DFT results

crystal & case & method & remark & thermodynamic threshold energy at 0 K [eV] \\
\hline
the gas-phase ion-pair formation e⁻ + YMe2(OH) → YMe(OH)⁺ + CH3⁻ + e⁻ & - & r²SCAN-D4//ωB97X-D3(BJ) & not checked against measurements & 8.29 \\
gas-phase dissociative electron attachment e⁻ + MoO(acac)2 → Mo(acac)2⁻ (rearranged) + O & acac: acetylacetonato & PBE0-D3(BJ)//ωB97X-D3(BJ) & not checked against measurements; a ground state's spin is unsure & 5.13 \\
the gas-phase dissociative electron attachment e⁻ + CHBr2 → CBr2⁻ + H & - & ωB97M-V//ωB97X-D3(BJ) & not checked against measurements & 1.84 \\
the gas-phase dissociative ionization e⁻ + Sn(NH2) → Sn + NH2⁺ + 2 e⁻ & - & PBE0-D3(BJ)//ωB97X-D3(BJ) & not checked against measurements; an atom's spin-orbit lowering may be too small & 14.07 \\
gas-phase ion-pair formation e⁻ + OiPr → iPr⁺ + O⁻ + e⁻ & parent molecule: isopropoxyl radical & ωB97M-V//ωB97X-D3(BJ) & not checked against measurements & 9.74 \\
I atom elimination from SnBrI upon gas-phase electron capture to leave the SnBr⁻ anion & - & PBE0-D3(BJ)//ωB97X-D3(BJ) & not checked against measurements & 1.30 \\
gas-phase dissociative ionization e⁻ + GeMe2(NMe2) → GeMe2⁺ + NMe2 + 2 e⁻ & - & PBE0-D3(BJ)//ωB97X-D3(BJ) & not checked against measurements & 9.76 \\
dissociative electron attachment to gas-phase ZrF3Cl yielding F⁻ and ZrF2Cl & - & r²SCAN-D4//ωB97X-D3(BJ) & not checked against measurements & 3.36 \\
gas-phase dissociative ionization e⁻ + MoMeCl4 → MoCl4⁺ + CH3 + 2 e⁻ & - & B2GP-PLYP-D3(BJ)//ωB97X-D3(BJ) & not checked against measurements & 9.68 \\
the gas-phase dissociative ionization e⁻ + C2H5Br → CH2Br⁺ + CH3 + 2 e⁻ & parent molecule: bromoethane & CCSD(T)//ωB97X-D3(BJ) & - & 12.36 \\
the gas-phase dissociative electron attachment e⁻ + Ge(vinyl)4 → Ge(vinyl)3 + C2H3⁻ & - & B2GP-PLYP-D3(BJ)//ωB97X-D3(BJ) & not checked against measurements & 3.10 \\
electron-induced ion-pair dissociation of gaseous W(C6H6)(CO)3 into C6H6⁺ and W(CO)3⁻ & - & PBE0-D3(BJ)//ωB97X-D3(BJ) & not checked against measurements & 10.53 \\
the gas-phase dissociative electron attachment e⁻ + GeMe3(OH) → GeMe3⁻ + OH & - & CCSD(T)//ωB97X-D3(BJ) & not checked against measurements & 3.38 \\
the gas-phase dissociative electron attachment e⁻ + MnO3Cl → MnO3⁻ + Cl & - & CCSD(T)//ωB97X-D3(BJ) & not checked against measurements; some of this molecule's thresholds have a large triples correction & -0.79 \\
dissociative electron attachment to gas-phase Co(CO)(NO)(OH2) producing Co(CO)(NO)⁻ and H2O & - & CCSD(T)//ωB97X-D3(BJ) & not checked against measurements; some of this molecule's thresholds have a large triples correction & -0.57 \\
gas-phase dissociative electron attachment e⁻ + SiMe2(OSiMe3) → SiMe2⁻ + OSiMe3 & - & CCSD(T)//ωB97X-D3(BJ) & not checked against measurements & 4.16 \\
the gas-phase dissociative electron attachment e⁻ + Si2H5Cl → SiH3SiHCl⁻ + H & parent molecule: chlorodisilane & r²SCAN-D4//ωB97X-D3(BJ) & not checked against measurements & 1.57 \\
the gas-phase ion-pair formation e⁻ + NbOCl → NbCl⁺ + O⁻ + e⁻ & - & CCSD(T)//ωB97X-D3(BJ) & not checked against measurements; some of this molecule's thresholds have a large triples correction & 13.41 \\
dipolar dissociation (DD) channel e⁻ + CoHF2 → H⁻ + [CoF2]⁺ + e⁻ (gas phase) & - & B2GP-PLYP-D3(BJ)//ωB97X-D3(BJ) & not checked against measurements; spin-contaminated & 11.72 \\
dipolar dissociation (DD) channel e⁻ + GaOBr → Br⁻ + [GaO]⁺ + e⁻ (gas phase) & - & B2GP-PLYP-D3(BJ)//ωB97X-D3(BJ) & not checked against measurements & 9.99 \\
gas-phase dissociative electron attachment e⁻ + Hacnac → CH3C(O)CHC(CH3)NH + CH3⁻ & parent molecule: 4-methylamino-3-penten-2-one & r²SCAN-D4//ωB97X-D3(BJ) & not checked against measurements & 3.27 \\
gas-phase dissociative ionization e⁻ + InMe(SiMe3) → In(SiMe3) + CH3⁺ + 2 e⁻ & - & CCSD(T)//ωB97X-D3(BJ) & not checked against measurements & 11.19 \\
gas-phase ion-pair formation e⁻ + CuH(hfac) → Cu(hfac)⁺ + H⁻ + e⁻ & hfac: hexafluoroacetylacetonato & ωB97M-V//ωB97X-D3(BJ) & not checked against measurements & 9.87 \\
gas-phase DI process e⁻ + AlH(SH) → 2e⁻ + AlH⁺ + SH & - & r²SCAN-D4//ωB97X-D3(BJ) & not checked against measurements & 10.94 \\
the gas-phase dissociative electron attachment e⁻ + Sn(CH2Ph)Cl3 → Sn(CH2Ph)Cl2⁻ + Cl & - & PBE0-D3(BJ)//ωB97X-D3(BJ) & not checked against measurements & 0.41 \\
gas-phase dissociative electron attachment e⁻ + SnEtCl → SnEt + Cl⁻ & - & B2GP-PLYP-D3(BJ)//ωB97X-D3(BJ) & not checked against measurements & 0.47 \\
gas-phase electron-impact dissociative ionization SO2H2 + e⁻ → H⁺ + HSO2 + 2e⁻ & - & B2GP-PLYP-D3(BJ)//ωB97X-D3(BJ) & not checked against measurements & 16.45 \\
gas-phase dissociative electron attachment e⁻ + HfCl3(StBu) → HfCl2(StBu)⁻ + Cl & - & PBE0-D3(BJ)//ωB97X-D3(BJ) & not checked against measurements; a ground state's spin is unsure & 4.22 \\
O atom elimination from TaOF3 upon gas-phase electron capture to leave the TaF3⁻ anion & - & PBE0-D3(BJ)//ωB97X-D3(BJ) & not checked against measurements & 7.16 \\
gas-phase dissociative ionization e⁻ + GaMe2(tBu) → GaMe2 + tBu⁺ + 2 e⁻ & - & r²SCAN-D4//ωB97X-D3(BJ) & not checked against measurements & 9.20 \\
gas-phase dissociative ionization e⁻ + WOF4(NHMe2) → WOF4⁺ + HNMe2 + 2 e⁻ & - & B2GP-PLYP-D3(BJ)//ωB97X-D3(BJ) & not checked against measurements & 14.40 \\
reaction YO(OH)(g) + e⁻ → Y(OH)⁺(g) + O(g) + 2e⁻ & - & PBE0-D3(BJ)//ωB97X-D3(BJ) & not checked against measurements & 12.14 \\